First-principles data

compound; symmetry; case; functional; remark; n_H(295 K) from the magnitude of the mean Hall coefficient [×10²² cm⁻³]; Hall mobility per nanometre of carrier mean free path (T = 295 K) [cm²/Vs]
Hf3Ni7; P-1; r2SCAN structure, axes a < b < c; r²SCAN + Boltzmann transport with a constant mean free path; "this method missed its lab check; the bands' parts of the mean Hall coefficient nearly cancel, so unequal scattering could change even its sign"; 4.46; 0.651